Computed values

Task: estimate the DFT-PBEsol result for a Ta dopant on a Si site in beta-Si₃N₄ (charge +1) (remark: its small supercell probably lowers the symmetry).
Answer: d(Ta–N) for the 3 closest N atoms 1.91 Å, k_stretch(Ta–N) for the 3 nearest N atoms 23.7 eV/Å², interatomic distance r(Ta–N) to the 4th closest N atom 1.93 Å and bond-stretching force constant k between Ta and its 4th closest N atom 21.5 eV/Å²